Calculated properties

Q: What does PBEsol give for NbSe₄V in P2₁/c (spins ferromagnetic)?
A: The V/N is 19.9 Å³ per atom.